Simulation summary

When MnCoAl5 (Cmcm) (gap: HSE06, wavelength: 193, period: 100, width: 30, height: 150) is calculated with Meep, on r2SCAN, the wire-grid extinction ratio at 193 nm is 16.5 dB and the wire-grid transmittance at 193 nm is 34 %. When ZnNiAs2O7 (P21/c) is calculated with Meep, on r2SCAN+U with the gap of HSE06, the wire-grid extinction ratio at 193 nm is 11.3 dB and the wire-grid transmittance at 193 nm is 52 %. When BaCdBi2 (I4/mmm) is calculated with Meep, on r2SCAN+rVV10, the wire-grid extinction ratio at 193 nm is 8.2 dB and the wire-grid transmittance at 193 nm is 24 %. We ran Meep, on r2SCAN+U on tetragonal TbCrO4 (I41/a) (gap: own, wavelength: 193, period: 100, width: 30, height: 150) and found that its wire-grid extinction ratio at 193 nm is 38.4 dB and its wire-grid transmittance at 193 nm is 25 %. We ran Meep, on r2SCAN on tetragonal MgGaAl (I41/amd) and found that its wire-grid extinction ratio at 193 nm is 2.0 dB and its wire-grid transmittance at 193 nm is 30 %. When tetragonal Fe2CoAl (P4/nmm) is calculated with Meep, on r2SCAN, the wire-grid extinction ratio at 193 nm is 21.3 dB and the wire-grid transmittance at 193 nm is 27 %. We ran Meep, on r2SCAN+U with the gap of HSE06 on triclinic Cu5Cr2O10 (P-1) and found that its wire-grid extinction ratio at 193 nm is 33.3 dB and its wire-grid transmittance at 193 nm is 30 %. We ran Meep, on r2SCAN with the gap of HSE06 on tetragonal LiAlGeTe4 (I-4) and found that its wire-grid extinction ratio at 193 nm is 23.1 dB and its wire-grid transmittance at 193 nm is 29 %. We ran Meep, on r2SCAN with the gap of HSE06 on monoclinic Be2GeSiN4 (Pc) and found that its wire-grid extinction ratio at 193 nm is 3.1 dB and its wire-grid transmittance at 193 nm is 75 %.